First-principles data

- V_O defect in amorphous InGaZnO$_{4}$ with a low density of 5.53 g/cm³, model 8 (168 atoms/cell), Fermi level at E$_{C}$, reservoir ½O$_{2}$: HISS (remark: a learned potential made the glass; not checked against measurements) ΔE$_{f}$ of the most stable configuration among the sites, q = +2 3.76 eV, ΔE$_{f}$ of the most stable configuration among the sites, q = 0 2.97 eV